Simulation summary

Sr4Cu2S3 in P-3m1 by DFT-r2SCAN → calculated density 4.10 g/cc, formation energy ΔEcp relative to the most competing phases 51 meV/atom, energy of cohesion 4.26 eV per atom, total density of states (TDOS) at EF 0.23 per eV per atom
RbLi3TiO4 (rubidium lithium titanium oxide) in I4/m, no. 87 by the RPA on the volume (on PBEsol's orbitals) → equilibrium volume V0 within the random phase approximation (RPA) 12.38 Å^3/atom
barium zinc oxide (BaZnO2) in P3_121, no. 152 by DFT-PBE → B0 83 GPa
SrY2Se4 (strontium yttrium selenide) in P2/m, no. 10 by HSEsol → net magnetization 0.00 μ_B/atom
KV(SO4)2 in R-3 by r2SCAN+U fit to orders, Monte Carlo → TC (energy-mapping method) 2 K
Rb2C6I in P-3m1, no. 164 by rev-vdW-DF2 → net magnetization 0.00 μ_B/atom
MnCuBe2 intermetallic in Fm-3m, no. 225 by DFT-r2SCAN → max. atomic moment 3.34 μ_B, magnetic polarization J 0.99 T, abs((N_↑ − N_↓)/(N_↑ + N_↓)) at EF 18 %, magnetic energy difference ΔE = E_other − EFM (lowest-energy other order) 84.2 meV per magnetic atom
LaBS3 in P21 by r2SCANh → net magnetization 0.00 μ_B/atom
SiCCl2F6 in P21 by r2SCAN+rVV10 → formation energy per atom -2.25 eV per atom
Na2H2S3O10F2 in C2, no. 5 by an optimally tuned hybrid (PBE-based) → computed lowest direct band gap minus fundamental band gap from the optimally tuned hybrid 0.00 eV, tuned fraction of short-range exact exchange 47.1 %, spread Ω of the Wannier function used in the optimal tuning 2.61 Å²
KNiSn3 in Pm-3m by DFT-r2SCAN → calculated density 5.71 g/cc, formation energy ΔEcp relative to the most competing phases 301 meV/atom, energy of cohesion 3.00 eV per atom, total density of states (TDOS) at EF 0.79 per eV per atom
MgCuBe intermetallic in Imma, no. 74 by DFT-r2SCAN → net magnetization 0.00 μ_B/atom
Ba3Gd4O9 (barium gadolinium oxide) in R3, no. 146 by DFT-PBE → formation energy per atom -3.10 eV per atom
barium cuprate (BaCuO2) in Cmcm, no. 63 by DFT-PBEsol → frontier d-band width W 0.91 eV, largest hopping integral in the frontier d bands 0.078 eV, energy spread of the frontier d-orbital levels 0.00 eV
MgMnF4 (magnesium manganese fluoride) in P2_1/c, no. 14 by r2SCAN+U → formation energy per atom -3.40 eV per atom
CaUAs2 (calcium uranium arsenide) in R-3m, no. 166 by DFT-r2SCAN → formation energy per atom -1.31 eV per atom
BaB2O3F2 in C2, no. 5 by DFT-HSE06 → formation energy per atom -3.04 eV per atom
CdRb2Br2F2 in I4/mmm, no. 139 by r2SCAN+rVV10 → formation energy per atom -2.24 eV per atom
alpha-ZrNI in Pmmn by r2SCAN+D3 → formation energy per atom -1.66 eV per atom
Hg3SeS3 in P-1, no. 2 by r2SCAN+rVV10 → calculated density 7.35 g/cc, formation energy ΔEcp relative to the most competing phases 84 meV/atom, energy of cohesion 2.15 eV per atom
Co2PtO6 (cobalt platinum oxide) in P-31m, no. 162, double counting: following, kelvin: 600 by PBEsol+DMFT at 600 K, paramagnetic → DMFT band gap in the paramagnetic phase 0.0 eV, DMFT mass renormalization 1.8, electronic specific heat coefficient γ per formula unit from dynamical mean-field theory 33.3 mJ/(mol K²), largest persistent on-site moment along one axis in the paramagnetic DMFT solution 0.6 μ_B, max. local √⟨m_z²⟩ (DMFT) 1.51 μ_B
Lu2MgTiO6 (lutetium magnesium titanium oxide) in P2_1/c, no. 14 by DD-r2SCANH with spin-orbit coupling → DD-r²SCANH direct–fundamental gap difference Eg,dir − Eg 0.15 eV
LiMnBi intermetallic in P4/nmm, no. 129 by DFT-r2SCAN → formation energy per atom -0.35 eV per atom
NaNiF3 in Cmcm by spin-polarised G₀W₀@HSE06 → HSE06+G0W0 offset of the lowest empty d level above the conduction band minimum 0.71 eV
lead sulphite (PbSO3) in P2_1/m, no. 11 by DFT-HSE06 → computed energy band gap 4.44 eV
Ni2FeAl intermetallic in I4/mmm, no. 139 by DFT-r2SCAN → net magnetization 0.99 μ_B/atom
dolomite-type MnSnB2O6 by r2SCAN+U → calculated density 4.77 g/cc, formation energy ΔEcp relative to the most competing phases -22 meV/atom [expt.: density 4.73 g/cm³ (tusionite, dolomite type, measured specific gravity)]
NaVN2 (sodium vanadium nitride) in I-42d, no. 122 by DFT-PBE → net magnetization 0.00 μ_B/atom
FeP2O6 in C2/c, no. 15 by r2SCAN+U → formation energy per atom -2.29 eV per atom
AgCuBr2 in I-42d by HSEsol → average volume per atom 25.5 Å^3/atom
barium monoferrite (BaFe2O4) in Cc, no. 9 by r2SCAN+U → calculated density 4.37 g/cc [expt.: BaFe2O4 (hexagonal, P63/mmc): density 4.78 g/cm³ (298 K, X-ray)]
ThBi3O4F5 in P2_1/m, no. 11, compare: mixture by PBEsol against the same mixture → ΔE vs. competing-phase mixture (PBEsol) 27 meV/atom